{"formula": "Ti_Ni at the Σ5(310)[001] STGB in NiAl (CsCl structure)", "case": "1.29 solute atoms per nm²", "xc": "GGA-PBEsol", "remark": "not checked against measurements", "segregation energy at the most favourable site relative to the corresponding bulk NiAl site, negative if bound [eV]": -1.54}